Q: What does PET-MAD-S 1.6 (machine-learned potential) give for Zn2P in C2/m, No. 12?
A: The volume is 16 Å³/atom.

Task: estimate the HSE06 result for CuSc3O in Pm-3m, No. 221.
Answer: shear modulus (Hill average) 81.32 GPa, Young's modulus (Hill average) 195.3 GPa, elastic constant C11 209.5 GPa, elastic constant C12 58.57 GPa, elastic constant C44 85.45 GPa and Poisson's ratio (Hill average) 0.201

Task: estimate the PBEsol result for Al2ScN3 in Imm2, No. 44.
Answer: formation energy -1.5 eV/atom

Q: What does r2SCAN give for MgCdZn2O4 in Pmm2?
A: The lowest optical phonon at the zone centre (negative if imaginary) is 73.83 cm⁻¹, the mean lattice thermal conductivity at 300 K is 14.80 W/(m K) and the mean lattice thermal conductivity at 300 K with a single isotope of each element is 15.57 W/(m K).